SiHF(ads) on CoSi2(110) with Co/Si termination | rev-vdW-DF2 | shortest bond from adsorbate Si to surface Co 2.23 Å | shortest bond from adsorbate Si to surface Si 2.40 Å | F-Si bond length within the adsorbate 1.62 Å | Si-H bond length within the adsorbate 1.49 Å